Calculated properties

When a surface O atom (bonded to H and Sn, and to Ga of the adsorbate; donating an H bond to O; 0.1 Å above the adsorbate-free surface's top heavy atom) beside the adsorbed product of the step O-H* + GaEt3 → O-GaEt2* + C2H6 on hydroxylated rutile SnO2(110) with 4.7 terminal and 4.7 bridging OH per nm² (0.78 nm⁻² coverage) is calculated with r2SCAN+rVV10 (remark: the product may have lower forms), the bond distance R(O–H) is 0.98 Å, the bond distance R(O–Sn) is 2.09 Å, the d(O–Ga_ads) is 2.02 Å and the H···acceptor distance of the hydrogen bond donated to O is 2.10 Å.
We ran rev-vdW-DF2 on SiI4 on a distorted clean cubic TaN(100) surface (coverage 0.65 per nm², reacted: split into SiI2 (on Ta) and 2 × I (on Ta), 2 I-Si bonds opened) (remark: the same calculation in r2SCAN+rVV10 missed its lab check; the thin slab distorts; the surface is metastable, as it has a lower form; other products may be lower) and found that its energy of reactive adsorption from the gas phase, negative for exothermic adsorption is -5.16 eV.
We ran rev-vdW-DF2 on the band of the O-H stretch of weakly hydrogen-bonded OH bonded to Si (the lower in wavenumber of 2 such; 2 modes per cell) at the reacting site before the step O-H* + SiPh(OMe)3 → O-SiPh(OMe)2* + MeOH on hydroxylated (101) face of α-cristobalite SiO2 with 4.9 OH nm⁻² present as single silanols (A_cell = 1.6 nm²) and found that its average interatomic distance in the bonds that stretch is 0.981 Å.
When a Zn atom (neighbours O at 1.95, 1.96 and 2.03 Å; H at 1.63 Å; nearest metal Ga at 2.90 Å; 1.63 Å from the defect) at an O vacancy holding one H (charge -1; as H on metal; the missing O was bonded to 1 In and 2 Zn; nearest metals Zn at 1.8 Å, Zn at 2.0 Å, In at 2.1 Å, In at 3.3 Å and Ga at 3.4 Å) in amorphous InGaZnO_x (In/Ga/Zn molar ratio 3/1/2) is calculated with HSE06 ΔSCF on r2SCAN geometries (remark: not checked against measurements; a learned potential made the glass; it may ionize in a larger cell; metals trap two of the electrons, and in HSE06 such forms are almost never as stable as charge +1; without the cell's charged background, about 0.2 eV higher per unit of positive charge), the Zn 2p BE shift vs. mean Zn BE of the defect-free film is 0.45 eV.
We ran r2SCAN + T-matrix and Boltzmann transport on interstitial P in beta-Si3N4 (#176) (net charge +2, 1 unpaired e⁻, 1E20 defects/cc, temperature 300 K, relaxation-time approx., free-carrier scattering omitted) (remark: this method missed its lab check on dopants that give free carriers; the defect's scattering is probably a little low; leaves out scattering by the defect's spin or reorientation; this method makes the pure crystal's conductivity far too high) and found that its ν at 50% cumulative κL is 3.5 THz and its phonon mean free path ℓ at which the normalised accumulated κ is 50% is 270 nm.
We ran RPBE//rev-vdW-DF2 on CH2 adsorbed on Rh(111) precovered with 1.9 (EtCp) per nm² (1.57 nm² cell) (remark: the same calculation in rev-vdW-DF2 missed its lab check on clean surfaces; the clean surface's cell may differ in width) and found that its shift in adsorption energy vs. the clean surface (positive if weaker) is -0.13 eV.
When thermal ALD of ZrAl3 on Al-terminated D023-ZrAl3(110) from Zr(N(CH3)2)3Cp, then Al(N(CH3)2)3, then H2 (doses: 10 Pa for 2 s then 100 Pa for 10 s then 100 Pa for 10 s, with 5 s purges) is calculated with a mean-field microkinetic model on RPBE//rev-vdW-DF2 (worse than guessing on published processes) (remark: this model missed its lab check; the model has no sink for the precursor's carbon, so any that stays limits growth; saturation is unsure, as dense layers rebuild the surface; the cycles deposit an excess of the co-reactant's metal; the co-reactant alone keeps depositing its own metal; not yet steady), the net per-cycle Al growth at 300 °C is 2.0 atoms/nm² and the net per-cycle Zr growth at 300 °C is 0.00 atoms/nm².
We ran optB86b-vdW on r2SCAN geometries on dissolved Os in NbSi2 (P6222) (rich limits set by the pure elements or spontaneous vacancies, ignoring other compounds) (remark: the same calculation in r2SCAN missed its lab check; this route is in doubt) and found that its equilibrium activation energy Q for diffusion via Nb vacancies in the Nb-rich limit, measured from its lowest-energy site is 8.29 eV and its activation energy for Nb-vacancy-mediated diffusion at equilibrium under Si-rich conditions, referenced to the most stable site is 6.69 eV.